Calculated properties

Compound & Functional & Remark & Result \\
\hline
amorphous GeTeSeS (atomic ratio Ge:Te:Se:S = 33:29:7:31) & r2SCAN+rVV10 & a learned potential made the glass; this method failed its lab check; its conductivities tend to be low & κ$_{AF}$ at 600 K 0.148 W m⁻¹ K⁻¹ \\
amorphous SiC$_{0.195}$N$_{0.104}$ (ρ = 2.484 g/cm³) & r2SCAN+rVV10 & a learned potential made the glass & tensile modulus 151.198 GPa; average bond length 2.162 angstrom; formation energy E$_f$ 0.096 eV/atom; P -3.344 GPa \\